Computed values

* amorphous SiO₂ with a surface OH density of 4.1 nm⁻², band of the Si-O stretch of OH bonded to Si (mixed with the motion of the slab's own bonds; bend of OH bonded to Si; one mode per cell) at the reacting site after the step O-H* + SiHCl3 → O-SiHCl2* + HCl, 1.5 nm² surface cell: r2SCAN+rVV10 (remark: one small patch, and a learned potential made the glass; the product may have lower forms; less sure, as it couples to atoms that were held) contribution of the assigned motion to the band 61 %
* Si(100)-(2×1), with one H on each dimer atom, band of the bend of BH bonded to B and Si (the higher in wavenumber of 2 such; one mode per cell) at the reacting site after the step Si-H* + B2H6 → Si-B2H5* + H2, 1.2 nm² cell: r2SCAN+rVV10 (remark: the product may have lower forms) contribution of the assigned motion to the band 71 %